DFT results

Calculations on a free-standing 2D crystal of Nb₂S₃Te (uniaxial ε = +1.6% along the shortest lattice translation) with mBEEF (remark: doubtful) yield a work function of 6.1 eV.